Calculated properties

r2SCAN meta-GGA gives Cu3Au-type ScIr<sub>3</sub> a root-mean-square Fermi velocity of 4.48 10⁵ m/s, a plasma frequency along a of 6.28 eV, a plasma frequency along b of 6.28 eV and a plasma frequency along c of 6.28 eV. HSE06 hybrid DFT predicts that Be<sub>2</sub>GeSiN<sub>4</sub> [#7] has a theoretical least direct gap of 6.17 eV, a theoretical band gap with spin-orbit coupling of 6.10 eV, a density of 4.17 g/cm³ and an energy above competing phases of 3 meV/atom.